Simulation summary

Compound & Case & Theory & Remark & Result \\
\hline
amorphous InGaZnO$_4$ with a low mass density of 5.53 g cm⁻³ & O atom (bonded to 2 In and 1 Zn; 3.91 Å from the defect) at interstitial H (charge +1; as a hydroxyl; nearest metals In at 2.5 Å, In at 2.6 Å, Ga at 2.9 Å, In at 3.2 Å and In at 3.5 Å) & LAK on r2SCAN geometries & such values missed their lab check; a learned potential made the glass; the sign means little, as η is near 1 & nuclear quadrupole coupling constant C_Q of ¹⁷O -2.50 MHz \\
amorphous In-Ga-Zn-O (In:Ga:Zn = 2:3:1) & O atom (bonded to 2 In and 2 Ga; 2.61 Å from the defect) at interstitial H (charge -1; as H on metal; nearest metals Ga at 1.7 Å, In at 1.9 Å, Ga at 2.8 Å, Ga at 3.0 Å and Ga at 3.0 Å) & LAK on r2SCAN geometries & such values missed their lab check; a learned potential made the glass; usually not the lowest form at this charge & nuclear quadrupole coupling constant C_Q of ¹⁷O 2.00 MHz \\
amorphous In-Ga-Zn-O (In:Ga:Zn = 4:2:3) & O atom (bonded to 4 In; 3.99 Å from the defect) at an O vacancy with one H 2.2 Å away (charge -1; as H on metal; the missing O was bonded to 1 In, 1 Ga and 2 Zn; the metals nearest to the vacant site are Zn at 1.4 Å, Ga at 1.5 Å, Zn at 2.0 Å, In at 2.4 Å and Zn at 3.4 Å) & DFT (r2SCAN) & such values missed their lab check; a learned potential made the glass; it may ionize in a larger cell; metals trap two of the electrons, and in HSE06 such forms are almost never as stable as charge +1 & nuclear quadrupole coupling constant C_Q of ¹⁷O 2.18 MHz; quadrupole asymmetry parameter η 0.58 \\
amorphous oxide of In and Ga in the atomic ratio 1:2 & O atom (bonded to 2 In and 1 Ga; to 3 In and 1 Ga without the defect; 1.53 Å from the defect) at interstitial H (charge +1; as a hydroxyl; nearest metals Ga at 2.3 Å, In at 2.4 Å, In at 2.6 Å, Ga at 2.7 Å and In at 2.9 Å) & HSE06 on r2SCAN geometries & such values missed their lab check; a learned potential made the glass & nuclear quadrupole coupling constant C_Q of ¹⁷O 3.91 MHz \\
a-Ga$_2$O$_3$ & O atom (bonded to 2 Ga; to 3 Ga without the defect; 2.72 Å from the defect) at an O vacancy (charge 0; the missing O was bonded to 3 Ga; nearest metals Ga at 1.4 Å, Ga at 1.5 Å, Ga at 2.3 Å, Ga at 3.3 Å and Ga at 3.3 Å) & DFT (r2SCAN) & such values missed their lab check; a learned potential made the glass & nuclear quadrupole coupling constant C_Q of ¹⁷O 4.19 MHz; quadrupole asymmetry parameter η 0.59 \\
amorphous In-Zn oxide (In:Zn = 1:3) & O atom (neighbours Zn at 1.99 Å (which has 4 O), Zn at 2.00 Å (4 O), Zn at 2.06 Å (4 O), In at 2.20 Å (4 O); 2.74 Å from the defect) at an O vacancy (charge +2; the missing O was bonded to 1 In and 3 Zn; nearest metals Zn at 2.3 Å, Zn at 2.3 Å, Zn at 2.5 Å, In at 2.5 Å and Zn at 3.1 Å) & DFT (r2SCAN) & such values missed their lab check; a learned potential made the glass; includes a lasting rearrangement of the glass & nuclear quadrupole coupling constant C_Q of ¹⁷O 4.05 MHz; quadrupole asymmetry parameter η 0.43 \\
amorphous In-Ga-Zn-O (In:Ga:Zn = 5:1:6) & O atom (bonded to 3 In and 1 Zn; 2.59 Å from the defect) at interstitial H (charge +1; as a hydroxyl; nearest metals Zn at 2.4 Å, Zn at 2.4 Å, In at 2.6 Å, Ga at 2.7 Å and In at 2.9 Å) & HSE06 on r2SCAN geometries & such values missed their lab check; a learned potential made the glass & nuclear quadrupole coupling constant C_Q of ¹⁷O 2.17 MHz \\
amorphous In-Ga-Zn oxide (In:Ga:Zn = 3:2:1) & O atom (bonded to 2 In and 2 Ga; 3.39 Å from the defect) at an O vacancy holding one H (charge +1; as H on metal; the missing O was bonded to 2 In, 1 Ga and 1 Zn; nearest metals Ga at 1.9 Å, Zn at 2.1 Å, In at 2.3 Å, In at 2.7 Å and In at 3.2 Å) & LAK on r2SCAN geometries & such values missed their lab check; a learned potential made the glass & nuclear quadrupole coupling constant C_Q of ¹⁷O 2.63 MHz \\